tetragonal CuAg$_{2}$SbTe$_{4}$ (I$\bar{4}$2m)
functional: PBEsol
density of states within about 0.2 eV of the Fermi level: 0.441 states/eV per atom
shear modulus (Hill average): 10.92 GPa
Young's modulus (Hill average): 30.57 GPa
elastic constant C11: 61.59 GPa
elastic constant C12: 44.90 GPa
elastic constant C13: 45.90 GPa

orthorhombic OsNaO$_{3}$ (Pnma), (001) surface, 10.6 Å slab
functional: HSE06
density of states within about 0.2 eV of the Fermi level: 0.226 states/eV per atom

Hf2PdSi2 (C2/m), (010) surface, 7.8 Å film
functional: PBEsol
density of states within about 0.2 eV of the Fermi level: 0.677 states/eV per atom

cubic TaFr$_{2}$Cl$_{6}$ (Fm$\bar{3}$m), (111) surface, 12.0 Å slab
functional: r2SCAN+SOC
density of states within about 0.2 eV of the Fermi level: 1.103 states/eV per atom

cubic AlCuPt (F$\bar{4}$3m)
functional: PBEsol
density of states within about 0.2 eV of the Fermi level: 0.358 states/eV per atom
mean Fermi velocity: 8.667 10⁵ m/s
shear modulus (Hill average): 6.54 GPa
Young's modulus (Hill average): 19.34 GPa
elastic constant C11: 152.2 GPa
elastic constant C12: 138.1 GPa

tetragonal Y$_{4}$AsTe$_{3}$ (I4/mmm), (100) surface, 6.0 Å slab
functional: PBEsol
remark: doubtful
density of states within about 0.2 eV of the Fermi level: 0.481 states/eV per atom

SrPtCuAl5 (Imm2), (010) surface, 14.6 Å film
functional: r²SCAN
density of states within about 0.2 eV of the Fermi level: 0.292 states/eV per atom

orthorhombic Co$_{2}$RhSc$_{3}$Ge$_{3}$ (Amm2), (010) surface, 11.0 Å slab
functional: HISS
density of states within about 0.2 eV of the Fermi level: 0.323 states/eV per atom